Calculated properties

crystal & space group & case & method & mean outward displacement of first-shell atoms from the defect site [Å] & largest displacement magnitude among host-lattice atoms [Å] \\
\hline
Ge5Si7 & Cm, no. 8 & neutral Si-site vacancy (site 5 of 7), 36-atom cell & PBEsol & -0.257 & 0.312 \\
WHfLi2O6 & R3, no. 146 & neutral W on the Li site (3-fold site), 40-atom cell & PBE & -0.160 & 0.310 \\
In3P2Sb & P3m1, no. 156 & neutral P on the In site (next to 4 P), 24-atom cell & PBEsol & -0.216 & 0.323 \\
Cs4PBr & R-3m, no. 166 & neutral P-site vacancy, 24-atom cell & PBE & 0.233 & 0.269 \\